DFT results

atomic H adsorbed on Rh(111) precovered with 6.0 O per nm², 1.01 nm² cell by rev-vdW-DF2 → shortest bond from adsorbate H to surface Rh 1.82 Å